1. tetragonal FeCo₄ [#87]: r²SCAN volume 11.0 Å^3/atom
2. trigonal ordered Cd₀.₅Zn₀.₅Te [#156], on the lattice of MgZnTe2: Hartree-Fock theoretical VBM–CBM gap 7.61 eV
3. InAlTe2 [I4/mcm]: WC formation energy -0.37 eV/atom
4. orthorhombic LuScTe₂BrCl [#25], +3% biaxial strain in the (001) plane, other dimensions held: PET-OMAD-S+D3(BJ) (machine-learned potential) strain energy Es 14.80 meV/atom, mean in-plane normal stress in the tension-positive convention 2.583 GPa
5. cubic RhSn₂ [#225], +1% biaxial strain in the (001) plane: GGA-PBEsol density of electronic states g(E) within roughly 0.2 eV on either side of the Fermi level 0.391 states/eV per atom, mean Fermi velocity ⟨vF⟩ 8.284 10⁵ m/s, strain energy Es 1.957 meV/atom, mean in-plane normal stress in the tension-positive convention 1.532 GPa
6. MoSi2-type Au₂Al [#139], -0.5% biaxial strain in the (001) plane: PBEsol+SOC density of electronic states g(E) within roughly 0.2 eV on either side of the Fermi level 0.239 states/eV per atom, mean Fermi velocity ⟨vF⟩ 11.11 10⁵ m/s, strain energy Es 0.397 meV/atom, mean in-plane normal stress in the tension-positive convention -0.754 GPa
7. RbAgO2 [Pmmm]: LDA theoretical VBM–CBM gap 0.71 eV
8. monoclinic Sc₆SbAs₂Se₃ [#12]: HSE Debye temperature from elastic constants 396.7 K
9. hexagonal KAlGe [#187]: PBEsol+D3(BJ) volume 27.2 Å^3/atom
10. tetragonal Cd₂ScGe [#123]: r²SCAN theoretical VBM–CBM gap 0.00 eV
11. monoclinic ordered HfS₀.₅Se₁.₅ [#6]: rVV10 CBM effective mass 0.48 mₑ
12. rhombohedral NaAsTe₂ [#160]: PET-MAD-S 1.6+D3(BJ) (machine-learned potential) G_VRH 15.75 GPa, Young's modulus E in the Hill approximation 41.24 GPa, elastic constant C11 61.21 GPa, elastic constant C12 24.90 GPa, elastic constant C13 21.52 GPa, elastic constant C33 66.03 GPa